First-principles data

## bare silicon (100) with p(2×2) dimer buckling, recoil ejection of Si from the surface, kick along the outward normal to the Si atom, which has 4 Si-Si bonds to the surface and lies 1.46 Å below the highest atom, 1.18 nm² cell at 0 K, one trajectory after a recoil of 10.49 eV
r2SCAN molecular dynamics results
increase in potential energy at t = 58.78 fs: 6.87 eV
increase in potential energy at t = 72.53 fs: 7.69 eV
increase in potential energy at t = 89.35 fs: 8.19 eV
increase in potential energy at t = 109.74 fs: 8.43 eV